First-principles data

1. Al3Ti (I4/mmm), free-standing 0.69 nm thick (112) film, D022 structure, 3 atomic layers, 300 K, current along [11-1]: r2SCAN (remark: not checked against measurements; magnetic here, unlike the bulk, perhaps spuriously; functionals differ widely on its moments) ballistic conductance per unit width at E − E_F = -0.2 eV 4.72 G₀/nm, ballistic conductance per unit width at E − E_F = -0.1 eV 3.82 G₀/nm, ballistic conductance per unit width at E − E_F = +0.1 eV 3.36 G₀/nm, ballistic conductance per unit width at E − E_F = +0.2 eV 3.13 G₀/nm
2. gas-phase dissociative ionization e⁻ + Mo(NMe2)4 → Mo(NMe2)3 + NMe2⁺ + 2 e⁻: PBE0-D3(BJ)//ωB97X-D3(BJ) (remark: not checked against measurements; a ground state's spin is unsure; the ion is taken intact, though it has a lower isomer) E_th (thermochemical, 0 K) 11.46 eV